Calculated properties

crystal	symmetry	system	method	ionization energy [eV]	expt.
YScN$_2$	R-3m	(10-14) surface plane, terminated by YScN$_2$ over YScN$_2$, from the bulk band edges	HSE06 hybrid DFT	3.82	-
gaspéite (nickelous carbonate)	-	(10-10) surface plane, terminated by O over NiCO, from the bulk band edges	HSE06 hybrid DFT	8.16	-
Ca2RuO4	Pbca	(001) surface, ending in O over Ca, from the bulk band edges	r2SCAN meta-GGA	2.65	-
trimagnesium dinitride (Mg$_3$N$_2$)	R-3c	(0001) surface plane, terminated by N over 3 Mg, from the bulk band edges	r2SCAN meta-GGA	5.37	-
Na$_6$CoSe$_4$	P6$_3$mc	(10-10) surface plane, terminated by Na over 2 Na, from the bulk band edges	r2SCAN meta-GGA	3.48	-
Sr$_2$LaSbO$_6$	P2$_1$/c	(001) surface plane, terminated by O over 2 Sr, O, 2 O, LaSb, 2 O, O, 2 Sr, O and O, from the bulk band edges	r2SCAN meta-GGA	4.44	-
GeSb$_4$Te$_6$S	P-3m1	(0001) surface plane, terminated by Te over Sb and Te, from the bulk band edges	r2SCAN+rVV10	4.57	-
V4OF11	P1	(010) surface, ending in 2 F over V2F2, from the bulk band edges	r2SCAN+U	7.33	-
Li$_3$Ba$_2$NbN$_4$	C2/c	(100) surface plane, terminated by Li over Ba, from the bulk band edges	HSE06 hybrid DFT	3.03	-
SrCaMgSbP	Cmc21	(130) surface, ending in Ca over Mg, from the bulk band edges	r2SCAN+rVV10	3.39	-
half-Heusler HfPdSn	-	(100) surface plane, terminated by Pd over HfSn, from the bulk band edges	HSE06 hybrid DFT	4.23	-
thallous thiocarbonate (Tl$_2$CS$_3$)	C2/c	(001) surface plane, terminated by S over Tl, from the bulk band edges	r2SCAN+rVV10	4.76	-
lanthanum oxyselenide (La$_2$O$_2$Se)	P-3m1	(01-11) surface plane, terminated by O over La, from the bulk band edges	HSE06 hybrid DFT	5.23	-
C$_9$H$_{11}$ClCuN$_6$	Pmn2$_1$	(100) surface plane, terminated by CuC$_3$N$_2$H$_3$Cl over H, from the bulk band edges	r2SCAN+rVV10	6.43	-
Sr$_2$FeUO$_6$	P2$_1$/c	(010) surface plane, terminated by O over O, from the bulk band edges	HSE06 hybrid DFT	5.02	-
Mg$_2$HgCdS$_4$	I-42m	(102) surface plane, terminated by Mg$_2$HgCdS$_4$ over Mg$_2$HgCdS$_4$, from the bulk band edges	r2SCAN meta-GGA	6.39	-
La2WO6	Pmn21	(110) surface, ending in O over 2 O, half a plane of W, La2O, 2 O, O and LaO2, from the bulk band edges	r2SCAN meta-GGA	6.65	-
Eu$_2$PdH$_4$	Pnma	(001) surface plane, terminated by Eu over 2 H, from the bulk band edges	r2SCAN meta-GGA	1.84	-
Ti$_3$SnO$_8$	P2	(001) surface plane, terminated by 2 O over TiSn, from the bulk band edges	HSE06 hybrid DFT	8.35	-
YCuS$_2$	P2$_1$2$_1$2$_1$	(001) surface plane, terminated by S over YCu, from the bulk band edges	HSE06 hybrid DFT	6.29	-
Sr$_3$Al$_2$Bi$_4$	C2/c	(100) surface plane, terminated by half a layer of Sr over Bi, from the bulk band edges	HSE06 hybrid DFT	2.17	-
lead(II) tellurite (PbTeO$_3$)	P4$_1$	(110) surface plane, terminated by half a layer of Pb$_2$Te$_2$ over 2 O, from the bulk band edges	r2SCAN meta-GGA	5.97	-
Y4Al2O9	P21/c	(20-1) surface, ending in half a plane of AlO2 over half a plane of Y4O5, half a plane of AlO2 and AlO2, from the bulk band edges	r2SCAN meta-GGA	6.23	-
trigonal trimagnesium diantimonide	-	(0001) surface plane, terminated by half a layer of Mg over Sb, from the bulk band edges	HSE06 hybrid DFT	3.79	Mg3Sb2 (P-3m1): ionisation energy = 3.8 eV (photoemission threshold)
SrMg$_2$As$_2$	P-3m1	(10-12) surface plane, terminated by As over Mg, from the bulk band edges	r2SCAN+rVV10	4.60	-
strontium orthoplumbate (Sr$_2$PbO$_4$)	Pbam	(111) surface plane, terminated by 2 O over Sr, from the bulk band edges	HSE06 hybrid DFT	5.36	-
C$_8$H$_{11}$NO$_7$	P-1	(1-10) surface plane, terminated by HO over O, from the bulk band edges	HSE06 hybrid DFT	6.34	-
Sr$_2$BN$_2$I	P2$_1$/m	(001) surface plane, terminated by SrNI over B, from the bulk band edges	HSE06 hybrid DFT	4.88	-
tetragonal arsenic anhydride	-	(100) surface plane, terminated by 2 O over As, from the bulk band edges	HSE06 hybrid DFT	10.79	-
CdZn$_4$Te$_4$Se	Imm2	(100) surface plane, terminated by CdZn$_4$Te$_4$Se over CdZn$_4$Te$_4$Se, from the bulk band edges	r2SCAN+rVV10	5.45	-
gamma-In2Se3	P61	(10-10) surface, ending in Se over In2Se3, from the bulk band edges	HSE06 hybrid DFT	6.31	-
Na2Ir(OH)6	P-1	(010) surface, ending in H over O, from the bulk band edges	HSE06 hybrid DFT	4.71	-